compound & symmetry & system & theory & volume [Å³ per atom] \\
\hline
In4PSb3 & Cm & - & PBEsol & 32.1 \\
LiSScTe & Pmm2 & -1% (001) biaxial strain & PBE & 22.4 \\
Co3RuSi8 & C2/m & under 4.5 GPa pressure & revTPSS & 12.7 \\
MgZnO2 & P3m1 & +1.6% biaxial strain in the (0001) plane & rigid-ion Morse (force field) & 11.9 \\
AgFeHf2O6 & R3 & - & PBE & 12.5 \\
CGeSiSn & P3m1 & - & MACE-MPA-0 (machine-learned potential) & 18.3 \\
GeMg2N4Si & I-4 & under 10 GPa pressure & PBEsol & 10.6 \\
GeN4SiZn2 & P2_1 & - & PBE & 11.1 \\